First-principles data

1. atomic H adsorbed on Ru(0001) precovered with 2.5 CN per nm², 1.59 nm² cell: rev-vdW-DF2 shortest bond from adsorbate H to surface Ru 1.90 Å